First-principles data

According to r²SCAN, AgNi2V in #123 has a lowest ω_opt(Γ) (< 0 if imaginary) of 105.8 cm-1. According to MACE-MPA-0 (machine-learned potential), Si2TiV2Zr in #107 has a lowest ω_opt(Γ) (< 0 if imaginary) of 141.5 cm-1. According to HSE06, BeHg3S2Se2 in #42 (+2% biaxial strain in the (001) plane, other dimensions held) has a lowest ω_opt(Γ) (< 0 if imaginary) of 26.25 cm-1. At the GFN1-xTB (tight binding) level, B3InN3P in #160 shows a lowest ω_opt(Γ) (< 0 if imaginary) of 74.63 cm-1. According to HSE06, Ba2BrClH2O2 in #156 (on the lattice of Sr2H2O2ClBr) has a lowest ω_opt(Γ) (< 0 if imaginary) of 36.75 cm-1. According to AM05, Bi4GeMg2Si in #82 has a lowest ω_opt(Γ) (< 0 if imaginary) of 20.98 cm-1. According to MACE-MPA-0 (machine-learned potential), Ag2CaGaGe in #107 has a lowest ω_opt(Γ) (< 0 if imaginary) of 56.94 cm-1. At the HSE06 level, Sc3CoPt2 in P4/mmm shows a lowest ω_opt(Γ) (< 0 if imaginary) of 77.74 cm-1. According to Stillinger-Weber (force field), CdSeTeZn in #9 has a lowest ω_opt(Γ) (< 0 if imaginary) of 86.35 cm-1. At the PET-OMat-S+D3(BJ) (machine-learned potential) level, GeHgLi2S2Se2 in #5 shows a lowest ω_opt(Γ) (< 0 if imaginary) of 42.32 cm-1. According to PBEsol, AuS2Sc in #160 has a lowest ω_opt(Γ) (< 0 if imaginary) of -61.26 cm-1. At the PBEsol level, B2LaRuZn in #119 shows a lowest ω_opt(Γ) (< 0 if imaginary) of 99.95 cm-1, a phonon-limited basal-plane resistivity at 300 K of 32.95 μΩ cm, a ρc (phonon-limited, 300 K) of 54.26 μΩ cm, an electron-phonon coupling strength λ of 0.664 and a conduction-electron mean free path at 300 K of 2.947 nm. At the PET-OMat-S (machine-learned potential) level, CoNi2RuSi8 in #123 shows a lowest ω_opt(Γ) (< 0 if imaginary) of 144.3 cm-1. According to r²SCAN, Mg2HfTiO6 in R3 (+1.5% uniaxial strain along [0001], other dimensions held) has a lowest ω_opt(Γ) (< 0 if imaginary) of 188.5 cm-1, a mean clamped-ion dielectric constant of 4.319, a zero-frequency electronic refractive index (directional average) of 2.078 and a birefringence (ne − no) of -0.043. At the HISS level, CaCu2GeTi in #119 shows a lowest ω_opt(Γ) (< 0 if imaginary) of 112.2 cm-1. According to HSE06, L12 MnNi3 (+0.8% biaxial strain in the (001) plane) has a lowest ω_opt(Γ) (< 0 if imaginary) of 199.6 cm-1.